{"formula": "pristine TiN(100)", "case": "reaction 2 PC6H6O3* → PC6H6O2* + PC6H5O3* + HO* at a full inhibitor layer of phenylphosphonic acid (bound by PhPO3H2 → PC6H6O3* + ½ H2; 4.5 per nm²), cell footprint 1.78 nm²", "xc": "r²SCAN+rVV10", "remark": "this method missed its lab check on layers' densities and losses; other bonds change too; the products may lie far above their lowest places", "reaction energy before product desorption [eV]": 1.54}
{"formula": "amorphous HfO2 with 6.7 OH per nm²", "case": "tetrakis(ethylmethylamido)hafnium adsorbed on a full inhibitor layer of ethanol (bound by EtOH + OH* → C2H5O* + H2O; 5.9 per nm²), 1.19 nm² cell", "xc": "transition-state theory on optB88-vdW//r²SCAN+rVV10", "remark": "not checked against measurements; crowded by its periodic images; one patch of a glass that a learned potential made; with estimated vibrations", "Arrhenius Ea for molecular desorption at 250 °C [eV]": 1.18, "decadic logarithm of the molecular desorption rate constant in s⁻¹ at 150 °C": 6.3, "decadic logarithm of the molecular desorption rate constant in s⁻¹ at 250 °C": 9.1, "decadic logarithm of the molecular desorption rate constant in s⁻¹ at 350 °C": 10.9}